Compound & Space group & System & Theory & Remark & Result \\
\hline
tetragonal Ba2ZrPbO6 & No. 123 & - & MACE-MPA-0+D3(BJ) (machine-learned potential) & - & lowest Γ-point phonon frequency excluding acoustic modes (imaginary reported as negative) -64.56 1/cm \\
Cr2Bi & I4/mmm & - & GGA-PBEsol & doubtful & E_form 0.74 eV atom⁻¹ \\
orthorhombic ordered Mg0.25Cd0.5Zn0.25Se & No. 47 & at a pressure of 3 GPa & GGA-PBE & - & lattice parameter a 3.910 Å; lattice constant b 5.525 Å; c lattice constant 7.821 Å; theoretical density 6.196 g/cm3; average distance from each atom to its closest neighbor 2.746 Å; mean bond length between the Se site and its 6 nearest neighbours 2.764 Å \\
orthorhombic NiCdPb8 & No. 21 & - & PET-OMat-S (machine-learned potential) & - & volume 29.9 Å^3/atom \\